First-principles data

formula & case & theory & remark & result \\
\hline
Si2H6(ads) → SiH3SiH2(ads) + H(ads) on NbSi2(10-12) (Si termination, F precoverage 16.3 nm⁻²) & lateral cell area: 1.53 nm² & RPBE//rev-vdW-DF2 & the surface itself rearranges; it may split as it lands; the layer has a lower arrangement that the search missed; the layer rearranges into a higher form than its reference, and a lower one may exist; may include a further rebuilding of the surface; the reactant is unbound in this method, so this means little & forward activation barrier from the adsorbed reactant 1.87 eV \\
reaction Sc(Me-amd)Cp2* → Sc(cyclo[CCHCHCHCH])(Me-amd)(Cp)* + H* on Al/Sc-terminated Al3Sc(111) precovered with 3.4 C2H5 per nm² & 2.03 nm² cell, Me-amd: N,N'-dimethylacetamidinate & RPBE//rev-vdW-DF2 & the reactant is unbound in this method, so this means little & forward activation barrier from the adsorbed reactant 2.16 eV \\
dissociation of adsorbed (CH3)2NNH2 into adsorbed CH3N(CH2)NH2 and H on NH-precovered Rh(111) (7.9 NH per nm²) & lateral cell area: 1.01 nm² & RPBE//rev-vdW-DF2 & the barrier may be too high, as the path starts above the reactants' lowest state & forward activation barrier from the adsorbed reactant 2.00 eV; TS energy vs. gas-phase reactant 2.03 eV \\
reaction Ru(CH2CHCHCH2)(PhEt)* → Ru(CH2CHCHCH)(PhEt)* + H* on Ru(0001) precovered with 0.6 PhEt per nm² & 1.59 nm² cell, PhEt: ethylbenzene & r2SCAN+rVV10//rev-vdW-DF2 & the same calculation in rev-vdW-DF2 missed its lab check on clean surfaces' barriers; a bond is so stretched that an adsorbate may be little more than its pieces & forward activation barrier from the adsorbed reactant 0.15 eV \\
reaction Al(CH3)BrCl* → AlBrCl* + CH3* on Al-terminated D0₂₃-ZrAl3(110) & - & r2SCAN+rVV10//rev-vdW-DF2 & the same calculation in rev-vdW-DF2 missed its lab check; the top lies below the separated reactants or products & forward activation barrier from the adsorbed reactant 0.32 eV; TS energy vs. gas-phase reactant -1.78 eV \\
surface reaction CNH2_ads → NH2_ads + C_ads at the Si/Ti-terminated (0001) surface of Ti5Si3 & - & optB88-vdW//rev-vdW-DF2 & the same calculation in rev-vdW-DF2 missed its lab check; the program warned about an electronic state; a lower path, on which other bonds change too, may exist & forward activation barrier from the adsorbed reactant 1.16 eV \\
the reaction MoO2Cl2* → MoOCl2* + O* on Si-terminated tetragonal MoSi2(112) precovered with 7.3 H per nm² & 1.24 nm² cell & optB88-vdW//rev-vdW-DF2 & the same calculation in rev-vdW-DF2 missed its lab check on clean surfaces' barriers; the surface itself rearranges; the layer rearranges into a higher form than its reference, and a lower one may exist; an adsorbed state may be short-lived; it may split as it lands & forward activation barrier from the adsorbed reactant 0.67 eV \\
CH4* → CH3* + H* step on the (101) face of Al/Cu-terminated θ-CuAl2 & - & optB88-vdW//rev-vdW-DF2 & the same calculation in rev-vdW-DF2 missed its lab check & forward activation barrier from the adsorbed reactant 1.69 eV; TS energy vs. gas-phase reactant 1.54 eV \\
*Mo(CH2CHCHCH2)3 → *Mo(CH2CHCHCH2)2(CH2CHCHCH) + *H over Mo(110) & - & optB88-vdW//rev-vdW-DF2 & the same calculation in rev-vdW-DF2 missed its lab check & forward activation barrier from the adsorbed reactant 0.23 eV; TS energy vs. gas-phase reactant -5.86 eV \\
reaction Ni(CH2CHCH2)(Cp)* → Ni(CH2CHCH)(Cp)* + H* on Al/Ni-terminated NiAl(110) precovered with 2.1 CH3CH(CH2)CH3 per nm² & lateral cell area: 0.94 nm² & r2SCAN+rVV10//rev-vdW-DF2 & the same calculation in rev-vdW-DF2 missed its lab check on clean surfaces' barriers & forward activation barrier from the adsorbed reactant 1.00 eV; TS energy vs. gas-phase reactant 0.16 eV; transition-state energy relative to that on the clean surface, both referenced to the gas phase -0.07 eV \\
splitting of chemisorbed CH3CHCH into adsorbed CH3CCH and a hydrogen adatom on Al-terminated Ni2Al3(10-11) & - & r2SCAN+rVV10//rev-vdW-DF2 & the same calculation in rev-vdW-DF2 missed its lab check & forward activation barrier from the adsorbed reactant 0.48 eV \\
reaction Hf(CH3)2Cp2* → Hf(CH3)Cp2* + CH3* on Si-terminated HfSi(210) (axes b < c < a) & - & RPBE//rev-vdW-DF2 & the barrier may be too low, as DFT didn't follow the whole path & forward activation barrier from the adsorbed reactant 1.40 eV; TS energy vs. gas-phase reactant 1.44 eV \\
Ir(cyclo[C(CHCH3)CHCHCHCH])* ⟶ Ir* + cyclo[C(CHCH3)CHCHCHCH]* over iridium(111) with a preadsorbed N density of 3.9 nm⁻² & lateral cell area: 1.03 nm² & RPBE//rev-vdW-DF2 & DFT didn't follow the whole path & forward activation barrier from the adsorbed reactant 2.83 eV; reverse activation energy relative to the separately adsorbed products 2.04 eV; transition-state energy relative to that on the clean surface, both referenced to the gas phase 1.70 eV \\
reaction Ni(acac)2* → Ni(acac)* + acac* on Ni/Si-terminated NiSi(111) precovered with 2.6 N(CH3)2 per nm² & 1.54 nm² cell, acac: acetylacetonate & optB88-vdW//rev-vdW-DF2 & the same calculation in rev-vdW-DF2 missed its lab check on clean surfaces' barriers; the layer rearranges into a higher form than its reference, and a lower one may exist; an adsorbed state may be short-lived; a lower path may have been missed; DFT didn't follow the whole path & forward activation barrier from the adsorbed reactant 0.00 eV \\
reaction NiCp(NO)* → Ni(Cp)* + NO* on Si-terminated NiSi2(111) precovered with 5.2 I per nm² & lateral cell area: 1.15 nm² & rev-vdW-DF2 & this method missed its lab check on clean surfaces' barriers; an adsorbed state may be short-lived & forward activation barrier from the adsorbed reactant 0.51 eV \\
*H2O2 → *OOH + *H over Ni(111) & - & rev-vdW-DF2 & this method missed its lab check; only an estimate, as no saddle converged; a reactant or product has no intact minimum; further bonds break past the saddle & forward activation barrier from the adsorbed reactant 0.48 eV; TS energy vs. gas-phase reactant -0.08 eV \\
CH2C(ads) → CHC(ads) + H(ads) on Al3Ti(110) (Al termination, C precoverage 10.7 nm⁻²) & lateral cell area: 1.4 nm² & optB88-vdW//rev-vdW-DF2 & the same calculation in rev-vdW-DF2 missed its lab check on clean surfaces' barriers; the surface itself rearranges; the layer rearranges into a lower form than its reference; the layer has a lower arrangement that the search missed; counts from the reactant's rearranged layer; may include a further rebuilding of the surface & forward activation barrier from the adsorbed reactant 0.63 eV \\
MoO2Cl2(ads) → MoO2Cl(ads) + Cl(ads) on Mo3Si(110) (Si termination, O precoverage 11.8 nm⁻²) & lateral cell area: 1.35 nm² & rev-vdW-DF2 & this method missed its lab check on clean surfaces' barriers; the surface itself rearranges; the layer rearranges into a higher form than its reference, and a lower one may exist; it may split as it lands; the layer has a lower arrangement that the search missed & forward activation barrier from the adsorbed reactant 0.48 eV \\
*CH2C(O)CHCHCHC → *CH2C(O)CCHCHC + *H over Pt(111) & - & optB88-vdW//rev-vdW-DF2 & the same calculation in rev-vdW-DF2 missed its lab check & forward activation barrier from the adsorbed reactant 0.70 eV \\
the reaction Al(C2H5)2F* → Al(C2H5)F* + C2H5* on Al/Ru-terminated RuAl(110) & - & rev-vdW-DF2 & this method missed its lab check & forward activation barrier from the adsorbed reactant 0.07 eV; TS energy vs. gas-phase reactant -1.97 eV \\
reaction Si2H6* → 2 SiH3* on Si-terminated IrSi(011) (axes b < a < c) precovered with 7.6 Si per nm² & lateral cell area: 1.57 nm² & rev-vdW-DF2 & this method missed its lab check on clean surfaces' barriers & forward activation barrier from the adsorbed reactant 0.71 eV; reverse activation energy relative to the separately adsorbed products 1.76 eV; TS energy vs. gas-phase reactant 0.26 eV \\
the reaction CH* → C* + H* on Si-terminated tetragonal WSi2(112) precovered with 12.1 O per nm² & 1.24 nm² cell & optB88-vdW//rev-vdW-DF2 & the same calculation in rev-vdW-DF2 missed its lab check on clean surfaces' barriers; the surface itself rearranges; the layer rearranges into a higher form than its reference, and a lower one may exist; may include a further rebuilding of the surface & forward activation barrier from the adsorbed reactant 0.94 eV; reverse activation energy relative to the separately adsorbed products 0.23 eV; transition-state energy relative to that on the clean surface, both referenced to the gas phase -0.23 eV \\
reaction MoP* → Mo* + P* on Mo/N-terminated β-Mo2N(001) & - & r2SCAN+rVV10//rev-vdW-DF2 & the same calculation in rev-vdW-DF2 missed its lab check & forward activation barrier from the adsorbed reactant 0.56 eV \\
elementary step AlI3* → AlI2* + I* on Al3Ta(110) (Al termination) with CH3O pre-adsorbed at 8.6 per nm² & lateral cell area: 1.4 nm² & RPBE//rev-vdW-DF2 & an adsorbed state may be short-lived; the layer has a lower arrangement that the search missed; the surface itself rearranges; only an estimate, as no saddle converged; the reactant is unbound in this method, so this means little & forward activation barrier from the adsorbed reactant 1.64 eV \\